DFT results

Task: estimate the B2GP-PLYP-D3(BJ)//ωB97X-D3(BJ) result for the gas-phase dissociative electron attachment e⁻ + NHtBu → (CH3)2CNH + CH3⁻ (parent molecule: tert-butylaminyl radical) (remark: not checked against measurements).
Answer: thermochemical onset at 0 K 0.56 eV

Q: What does r2SCAN-D4//ωB97X-D3(BJ) give for the unimolecular decomposition of In(O)H(g) to InO(g) and H(g) (remark: not checked against measurements)?
A: The BDE(0 K) is 2.53 eV.

Q: What does PBE0-D3(BJ) give for gaseous WF6(thf) (thf: tetrahydrofuran)?
A: The electric dipole moment is 6.33 D, the HOMO level is -8.86 eV, the calculated HOMO–LUMO gap is 5.50 eV, the ZPE is 354.8 kJ/mol, the S°_298 is 481 J/(mol K) and the harmonic wavenumber of the strongest infrared band is 669 cm-1.

Task: estimate the PBEsol at r2SCAN's lattice result for C on O's site next to N on O's site in monoclinic HfO2 (space group P21/c) (charge +1, at a 3-fold site of O, C1 symmetry).
Answer: length of the defect's C-N bond 1.293 Å